Compound  Symmetry  Method  Remark  Total energy with respect to the Ia-3 structure [meV/atom]
La2O3 (lanthanum oxide)  #60  PBE+D3(BJ)  doubtful: it includes the strain energy of another functional's geometry  50.35